DD-PBE0 on HSE06 geometries run on diamond cubic silicon, substitutional Sc dopant (Sc_Si), charge 0, spin 1/2, about Cs symmetry, nucleus: Si with 3 Si at 2.32 Å and 1 Sc at 2.67 Å, with the most spin (remark: sensitive to the k-mesh; rough, as it's sensitive to the k-mesh; the isotropic part lacks core polarization) finished: isotropic ²⁹Si hyperfine coupling a = -53.5 MHz, axial ²⁹Si hyperfine coupling b (A∥ = a + 2b) = -40.5 MHz